{"compound": "MgO", "space_group": "Fm-3m, no. 225", "system": "F-B pair (F(O)–B(Mg)), charge -1, spin 1/2, about Cs symmetry, nucleus: Mg with 5 O at 2.02 to 2.42 Å and 1 B at 2.25 Å, 2.25 Å from the atom with the most spin", "method": "r2SCAN on HSE06 geometries", "remark": "the isotropic part lacks core polarization", "isotropic ²⁵Mg hyperfine coupling a [MHz]": -48.0, "axial ²⁵Mg hyperfine coupling b (A∥ = a + 2b) [MHz]": -2.49}